DFT results

[r2SCAN] RhIn4 (P4/mmm), (001) surface, 6.0 Å film: surface energy per unit area = 0.7 J m-2
[HSE06] K2NaNbO4 (100) (I-4), 5.7-Å-thick slab (remark: doubtful: it includes the strain energy of another functional's geometry): surface energy per unit area = 0.2 J m-2
[r2SCAN] Be2Hf (11-20) (P6/mmm), 11.3-Å-thick slab: surface energy per unit area = 2.7 J m-2
[HSE06] PdTl2F6 (10-11) (P-3m1), 10.4-Å-thick slab: surface energy per unit area = 0.1 J m-2
[HISS] Ba6Pd2Zn (P-31m), (11-20) surface, 15.7 Å film (remark: doubtful: it includes the strain energy of another functional's geometry): surface energy per unit area = 0.4 J m-2
[HSE06] TaCo3 (100) (I4/mmm), 3.6-Å-thick slab (remark: doubtful: it includes the strain energy of another functional's geometry): surface energy per unit area = 1.5 J m-2
[PBEsol] VAu3 (100) (P4/nmm), 7.8-Å-thick slab: surface energy per unit area = 1.5 J m-2
[HSE06] Cs2BiF6 (110) (Fm-3m), 9.9-Å-thick slab (remark: doubtful: it includes the strain energy of another functional's geometry): surface energy per unit area = 0.0 J m-2
[r2SCAN+rVV10] VCrMnGe (110) (F-43m), 4.1-Å-thick slab (remark: doubtful: it includes the strain energy of another functional's geometry): surface energy per unit area = 1.9 J m-2
[r2SCAN] Cu7Zn2Ga2 (Imm2), (010) surface, 10.8 Å film: surface energy per unit area = 1.3 J m-2
[PET-OMat-S+D3(BJ) (machine-learned potential)] Ag2GeTe3 (110) (Cmc2_1), 13.2-Å-thick slab: surface energy per unit area = 0.4 J m-2
[r2SCAN] TiTaNb2N4 (110) (P4mm), 10.8-Å-thick slab: surface energy per unit area = 1.4 J m-2
[HSE06] Hf4Fe (100) (I4/m), 7.7-Å-thick slab (remark: doubtful: it includes the strain energy of another functional's geometry): surface energy per unit area = 2.1 J m-2
[HSE06] PtAu5Cu6 (001) (Immm), 5.9-Å-thick slab (remark: doubtful: it includes the strain energy of another functional's geometry): surface energy per unit area = 1.2 J m-2
[SOGGA] Ni3Fe (100) (P4/nmm), 3.7-Å-thick slab (remark: doubtful: it includes the strain energy of another functional's geometry): surface energy per unit area = 2.8 J m-2
[PBEsol] Ta5Ru (110) (P4/mmm), 4.5-Å-thick slab: surface energy per unit area = 2.8 J m-2